Computed values

| formula | space group | case | method | result | experiment |
|---|---|---|---|---|---|
| trigonal InGa2Al3As6 | P3m1, No. 156 | +1.5% equibiaxial strain in (0001) | PBEsol+D3(BJ) | energy relative to the unstrained structure 5.017 meV/atom; avg. in-plane stress (+ = tension) 2.292 GPa | - |
| rutile SnO2 | P42/mnm, No. 136 | under an applied pressure of 4.5 GPa | BLYP+SOC | computed bandgap energy 1.39 eV | SnO2 (rutile, P42/mnm) at ambient pressure: band gap 3.7 eV |
| orthorhombic Ba2PbF6 | Immm, No. 71 | +1.6% equibiaxial strain in (010) | HSE06 | largest Pb–ligand distance in the first coordination shell 2.638 angstrom; strain component in the direction normal to (010) -1.395 % | - |
| orthorhombic Pd2GeSb | Pmc21, No. 26 | - | SOGGA11 | D(E) averaged from about 0.2 eV below to about 0.2 eV above EF 0.461 states/eV per atom | - |
| orthorhombic ZrAuAg2 | Pmm2, No. 25 | - | MS2 | cell volume per atom 18.2 A^3/atom | - |
| GeBiSe3 | R-3 | - | r²SCAN+D3(BJ) | cell volume per atom 27.8 A^3/atom | - |
| orthorhombic HfTaWMo | Pmmm, No. 47 | - | PBEsol | D(E) averaged from about 0.2 eV below to about 0.2 eV above EF 1.181 states/eV per atom; average Fermi velocity 5.233 10⁵ m/s; polycrystalline shear modulus in the Voigt-Reuss-Hill approximation 58.10 GPa; Young's modulus (Voigt–Reuss–Hill average) 159.8 GPa; direction-averaged Drude plasma frequency 8.245 eV; orientation-averaged ρλ product 4.782 10⁻¹⁶ Ω m² | - |
| monoclinic InAl6Sb3As4 | C2/m, No. 12 | - | PBEsol | D(E) averaged from about 0.4 eV below to about 0.4 eV above EF 0.365 states/eV per atom | - |